Simulation summary

Calculations on Sc2GeSiO7 (Cm, monoclinic) with SevenNet-0 (machine-learned potential) yield a Debye temperature from elastic constants of 568.0 K.